First-principles data

## orthorhombic Be2Cu4Sn2PS7 in Imm2, no. 44, close pair
TM results
remark: doubtful: it includes the strain energy of another functional's geometry
interaction energy of the pair (negative for attraction): 0.123 eV

## triclinic Mg2Cd4Hg2AsTe7 in P1, no. 1, middle pair
LDA results
remark: doubtful: it includes the strain energy of another functional's geometry
interaction energy of the pair (negative for attraction): -0.013 eV

## monoclinic Ta4Cr7Mo in P2/m, no. 10, far pair
HSE06 results
remark: doubtful: it includes the strain energy of another functional's geometry
interaction energy of the pair (negative for attraction): -0.005 eV

## monoclinic Zr15C10N2O3 in Cm, no. 8, close pair
HISS results
remark: doubtful: it includes the strain energy of another functional's geometry
interaction energy of the pair (negative for attraction): 0.112 eV

## Bi8Se5Cl in Cm, close pair
r2SCAN+D3(BJ) results
interaction energy of the pair (negative for attraction): -0.059 eV

## monoclinic SnPt7Al4 in Cm, no. 8, middle pair
CHGNet 0.3.0 (machine-learned potential) results
interaction energy of the pair (negative for attraction): -0.135 eV

## triclinic CuPd7Ag10 in P-1, no. 2, close pair
HSE06 results
remark: doubtful: it includes the strain energy of another functional's geometry
interaction energy of the pair (negative for attraction): 0.089 eV

## monoclinic W4Ir4MnCo7 in Pm, no. 6, middle pair
r2SCAN+rVV10 results
remark: doubtful: it includes the strain energy of another functional's geometry
interaction energy of the pair (negative for attraction): 0.108 eV

## tetragonal Ag8PdZnAl2 in I4mm, no. 107, far pair
SCAN+rVV10 results
remark: doubtful: it includes the strain energy of another functional's geometry
interaction energy of the pair (negative for attraction): 0.162 eV

## monoclinic Ba2Pd4SbS7 in Cm, no. 8, close pair
optB86b-vdW results
remark: doubtful: it includes the strain energy of another functional's geometry
interaction energy of the pair (negative for attraction): -1.010 eV

## triclinic Ba7Tl12Zn2S14 in P1, no. 1, middle pair
PET-OMat-S (machine-learned potential) results
remark: doubtful: it includes the strain energy of another functional's geometry
interaction energy of the pair (negative for attraction): -0.344 eV